[r2SCAN+rVV10] an α-In2Se3-type monolayer of In2Se2Te (Se-In-Se-In-Te from the bottom), the polar form is the one with its fourfold metal below, in a form with sixfold metals and the middle anion centred (AbCaB), on the polar form's lattice (remark: not checked against measurements; rough, as the gap is nearly or fully closed): ΔE relative to the polar phase = 201.08 meV per 5-atom cell